First-principles data

Compound	Space group	Method	Remark	Result
SrLa<sub>2</sub>PtO<sub>6</sub>	No. 14	r²SCAN	-	single-crystal elastic constant C11 201 GPa; single-crystal elastic constant C12 144 GPa; single-crystal elastic constant C13 93.7 GPa; single-crystal elastic constant C22 212 GPa; single-crystal elastic constant C23 91.3 GPa; single-crystal elastic constant C33 192 GPa
double perovskite strontium yttrium ruthenate	-	r²SCAN	-	single-crystal elastic constant C46 4.7 GPa
BaLaON	No. 29	r²SCAN	-	single-crystal elastic constant C44 31.6 GPa; single-crystal elastic constant C55 35.0 GPa; single-crystal elastic constant C66 7.7 GPa
C<sub>11</sub>H<sub>12</sub>AgBrN<sub>2</sub>	No. 2	r2SCAN+rVV10	-	single-crystal elastic constant C11 21.7 GPa; single-crystal elastic constant C12 7.6 GPa; single-crystal elastic constant C13 7.3 GPa; single-crystal elastic constant C22 30.3 GPa; single-crystal elastic constant C23 11.0 GPa; single-crystal elastic constant C33 27.7 GPa
NiMn<sub>5</sub>(PO<sub>4</sub>)<sub>6</sub>	No. 146	r2SCAN+U	-	single-crystal elastic constant C15 0.8 GPa
Ba<sub>2</sub>Mg<sub>3</sub>Si<sub>4</sub>	No. 12	r²SCAN	-	single-crystal elastic constant C44 44.0 GPa; single-crystal elastic constant C55 40.4 GPa; single-crystal elastic constant C66 44.7 GPa; single-crystal elastic constant C15 -11.1 GPa; single-crystal elastic constant C25 4.2 GPa; single-crystal elastic constant C35 4.2 GPa
Y3MgAl	Cmcm	r²SCAN	-	single-crystal elastic constant C11 108 GPa; single-crystal elastic constant C12 42.4 GPa; single-crystal elastic constant C13 8.4 GPa; single-crystal elastic constant C22 71.4 GPa; single-crystal elastic constant C23 38.7 GPa; single-crystal elastic constant C33 110 GPa
Mn11Si5	Pm-3m	r²SCAN	-	single-crystal elastic constant C11 289 GPa; single-crystal elastic constant C12 176 GPa; single-crystal elastic constant C44 147 GPa
Sc<sub>2</sub>PdAu	No. 123	r²SCAN	-	single-crystal elastic constant C11 163 GPa; single-crystal elastic constant C12 95.3 GPa; single-crystal elastic constant C13 99.2 GPa; single-crystal elastic constant C33 159 GPa; single-crystal elastic constant C44 42.2 GPa; single-crystal elastic constant C66 42.6 GPa
Sr<sub>4</sub>GaTaO<sub>8</sub>	No. 65	r²SCAN	-	single-crystal elastic constant C44 68.5 GPa; single-crystal elastic constant C55 78.1 GPa; single-crystal elastic constant C66 69.7 GPa
Bi<sub>6</sub>MnTe<sub>10</sub>	No. 166	r2SCAN+rVV10	-	single-crystal elastic constant C11 70.2 GPa; single-crystal elastic constant C12 21.4 GPa; single-crystal elastic constant C13 19.4 GPa; single-crystal elastic constant C33 34.8 GPa; single-crystal elastic constant C44 19.5 GPa; single-crystal elastic constant C14 -8.6 GPa
palmierite-type Ba3Nb2O8	R-3m	r²SCAN	-	single-crystal elastic constant C11 97.7 GPa; single-crystal elastic constant C12 43.3 GPa; single-crystal elastic constant C13 60.8 GPa; single-crystal elastic constant C33 180 GPa; single-crystal elastic constant C44 23.3 GPa; single-crystal elastic constant C14 -4.7 GPa
BiSn<sub>4</sub>S<sub>7</sub>	No. 8	r2SCAN+rVV10	-	single-crystal elastic constant C46 -3.9 GPa
TaFeSi	No. 62	r²SCAN	-	single-crystal elastic constant C11 352 GPa; single-crystal elastic constant C12 182 GPa; single-crystal elastic constant C13 94.9 GPa; single-crystal elastic constant C22 290 GPa; single-crystal elastic constant C23 133 GPa; single-crystal elastic constant C33 309 GPa
La<sub>2</sub>Pd<sub>2</sub>Bi	No. 127	r2SCAN+rVV10	-	single-crystal elastic constant C11 118 GPa; single-crystal elastic constant C12 54.2 GPa; single-crystal elastic constant C13 66.5 GPa; single-crystal elastic constant C33 116 GPa; single-crystal elastic constant C44 17.2 GPa; single-crystal elastic constant C66 24.3 GPa
Ca<sub>3</sub>Ni<sub>2</sub>Si<sub>4</sub>	No. 12	r²SCAN	-	single-crystal elastic constant C44 52.7 GPa; single-crystal elastic constant C55 63.4 GPa; single-crystal elastic constant C66 48.6 GPa; single-crystal elastic constant C15 -11.2 GPa; single-crystal elastic constant C25 -20.0 GPa; single-crystal elastic constant C35 -27.1 GPa
molybdenum trioxide (MoO<sub>3</sub>)	No. 7	r2SCAN+rVV10	elastically unstable	single-crystal elastic constant C11 72.9 GPa; single-crystal elastic constant C12 -6.9 GPa; single-crystal elastic constant C13 50.6 GPa; single-crystal elastic constant C22 118 GPa; single-crystal elastic constant C23 45.3 GPa; single-crystal elastic constant C33 154 GPa
Cr(NH<sub>3</sub>)<sub>2</sub>HP<sub>2</sub>O<sub>7</sub>·3H<sub>2</sub>O	No. 2	r2SCAN+U+rVV10	-	single-crystal elastic constant C45 -2.7 GPa; single-crystal elastic constant C46 0.8 GPa; single-crystal elastic constant C56 0.2 GPa
iron(III) niobate (FeNbO<sub>4</sub>)	No. 12	r2SCAN+U	-	single-crystal elastic constant C11 262 GPa; single-crystal elastic constant C12 138 GPa; single-crystal elastic constant C13 116 GPa; single-crystal elastic constant C22 325 GPa; single-crystal elastic constant C23 97.4 GPa; single-crystal elastic constant C33 309 GPa
FeSn(BO<sub>3</sub>)<sub>2</sub>	No. 2	r2SCAN+U	-	single-crystal elastic constant C45 12.7 GPa; single-crystal elastic constant C46 -18.0 GPa; single-crystal elastic constant C56 -2.3 GPa
Ba<sub>2</sub>ThS<sub>6</sub>	No. 137	r2SCAN+rVV10	-	single-crystal elastic constant C11 106 GPa; single-crystal elastic constant C12 43.6 GPa; single-crystal elastic constant C13 24.6 GPa; single-crystal elastic constant C33 82.8 GPa; single-crystal elastic constant C44 1.5 GPa; single-crystal elastic constant C66 32.9 GPa
MgZnGa	No. 12	r²SCAN	-	single-crystal elastic constant C44 19.7 GPa; single-crystal elastic constant C55 31.9 GPa; single-crystal elastic constant C66 21.3 GPa; single-crystal elastic constant C15 8.8 GPa; single-crystal elastic constant C25 14.2 GPa; single-crystal elastic constant C35 -5.8 GPa
BaLa<sub>5</sub>P<sub>6</sub>	No. 12	r2SCAN+rVV10	-	single-crystal elastic constant C46 13.9 GPa
La<sub>3</sub>CS<sub>2</sub>	No. 70	r²SCAN	-	single-crystal elastic constant C11 151 GPa; single-crystal elastic constant C12 37.3 GPa; single-crystal elastic constant C13 75.2 GPa; single-crystal elastic constant C22 187 GPa; single-crystal elastic constant C23 36.0 GPa; single-crystal elastic constant C33 150 GPa